DFT results

Calculations on the etch step (*O)3TiF + H2O(g) → (*O)2TiF(OH)···*OH (H2O adding across the Ti-O back bond; Ti in place of the reacting Si atom) on α-cristobalite SiO2(101) with 4.9 single silanols per nm² (1.63 nm² cell) with RPBE//r²SCAN+rVV10 (remark: r2SCAN+rVV10 missed its lab check on barriers) yield an activation barrier (from the adsorbed state) of 0.58 eV, a transition-state energy (relative to the separated reactants) of 0.56 eV and a reverse barrier of 0.14 eV.
With HSE06-D3(BJ)//r²SCAN+rVV10 with a CCSD(T) cluster correction, we obtain for the reaction Si-H* + AlMe2(OiPr) → Si-Me* + AlHMe(OiPr) (ligand's swap with surface hydrogen) on Si(100)-(2×1):H (one H per dimer atom) (A_cell = 1.18 nm²) (remark: not checked against measurements) an activation barrier (from the adsorbed state) of 1.19 eV, a transition-state energy (relative to the separated reactants) of 0.58 eV, a reverse barrier (from the adsorbed products) of 0.99 eV and an overall barrier (largest rise from any state to a later one, desorption included) of 1.19 eV.